DFT results

When AlBNAs in Pmm2 is calculated with r2SCAN meta-GGA, the calculated band gap is 0.00 eV.
When Ba2InO3Br in P4/nmm is calculated with r²SCAN+D3(BJ), the lowest zone-center optical phonon frequency (negative if imaginary) is 39.43 cm-1, the mean clamped-ion dielectric constant is 4.004 and the long-wavelength index of refraction (isotropic average) is 2.001.
We ran vdW-DF-cx on Sc4PAsBiSb in P2/m and found that its V/N is 22.3 A^3/atom.
We ran HSEsol+SOC on ZrGe2 in Fddd (fixed TaGe2 cell) and found that its calculated band gap is 0.00 eV. As measured, unstrained ZrGe2 (oC12 (ZrSi2), Cmcm) has a band gap of 0 eV (a metal, no gap).